formula & symmetry & theory & remark & result \\
\hline
Si(SO4)2 & C2/m & r²SCAN+rVV10 & - & C46 -0.1 GPa \\
Zn-Ga-Al compound Zn9GaAl2 & P4/mmm & DFT-r2SCAN & elastically unstable & C11 158 GPa; C12 52.1 GPa; C13 50.7 GPa; C33 156 GPa; C44 -7.6 GPa; C66 0.8 GPa \\
C14H16MnN2O6 & P21/c & r²SCAN+rVV10 & - & C44 7.0 GPa; C55 12.0 GPa; C66 7.6 GPa; C15 13.5 GPa; C25 3.8 GPa; C35 7.0 GPa \\
CaPdBN & P4/nmm & DFT-r2SCAN & - & C11 187 GPa; C12 93.2 GPa; C13 88.5 GPa; C33 247 GPa; C44 60.5 GPa; C66 99.4 GPa \\